compound & case & method & remark & result \\
\hline
a-InGaZnO (In:Ga:Zn = 1:1:2) & O atom (bonded to 2 In and 1 Ga at 1.85 to 2.20 Å), defect-free quenched configuration #1 & r2SCAN meta-GGA & such values missed their lab check; a learned potential made the glass & ¹⁷O NMR quadrupolar coupling parameter C_Q 4.10 MHz; asymmetry parameter η of the electric field gradient tensor 0.35 \\
aqueous cleavage of the Si-Si bond of SiH(OSiH3)2-SiH3 (a cluster model of silicon's native oxide) by F⁻ & 3 additional explicit H₂O, etchant at 1 mol L⁻¹, alternative pathway (associative) rather than the lowest found & LC-ωPBE-D3(BJ)/SMD//B3LYP-D4 & this method missed its lab check; rough, as a constrained structure stands in for a saddle & effective activation Gibbs energy at 25 °C (maximum rise above the lowest preceding minimum, reactants included) 73.6 kJ mol⁻¹ \\
gaseous MoCl2(NH2) & name: amidodichloromolybdenum & ωB97M-V without VV10//ωB97X-D3(BJ) & - & dipole moment 3.54 D \\
amorphous SiO2 with 4.1 OH per nm² & reaction [C4H9O3P]H* + HfI4 → [C4H9O3P]HfI3* + HI at a full inhibitor layer of butylphosphonic acid (bound by BuPO3H2 + OH* → PC4H10O3* + H2O; 3.4 per nm²), 1.45 nm² cell, gas at 10 Pa & transition-state theory on HSE06-D3(BJ)//r²SCAN+rVV10 & not checked against measurements; one patch of a glass that a learned potential made; the slab has a lower form; with estimated vibrations & E_a(from adsorbed state, 250 °C) in the Arrhenius rate law 0.31 eV; lg(k/s⁻¹) for the reaction starting from the adsorbed state, 250 °C 10.1; log10 of the reaction probability per impingement at T = 250 °C 0.0 \\